We ran DFT (r2SCAN) on cadmium at an interstitial site in Ge1 In2 N4 Zn1 (I-42m) and found that its change of the cell's net moment with one Cd atom added is 0.00 μB.